{"formula": "Lu6FeV5O24", "sg": "I-4m2", "case": "(100) surface plane, on: anion, u: Fe 0", "xc": "r2SCAN+U with 0 eV on Fe", "adsorption energy of H on an anion [eV]": -1.70}